Si(111) with one CH<sub>3</sub> on each top-layer Si atom, one impact of a neutral 25 eV Ar atom, incident along the normal, on a line that passes 1.03 Å from H 2.3 Å above the top and 1.30 Å from H 2.3 Å above the top, slab at 0 K | r2SCAN molecular dynamics (remark: one trajectory, not a mean) | kinetic energy of the atoms that stay (at the run's end, after 441 fs): 5.21 eV | gain in potential energy (at the run's end, after 441 fs): 12.43 eV | energy carried off by the damping that stands for the surrounding solid (at the run's end, after 441 fs): 7.84 eV